Calculated properties

We ran strained cells' levels (r2SCAN, without spin-orbit coupling) on Mo2TeSe3 [Pbcm, No. 57] (temperature: 300, bands: hse06, carriers: electrons, doping: 19) and found that its deformation potential Ξ of the conduction band is 1.6 eV.
We ran strained cells' levels (r2SCAN, without spin-orbit coupling) on Ag2MgGeTe4 [I-4, No. 82] and found that its deformation potential Ξ of the conduction band is 3.0 eV.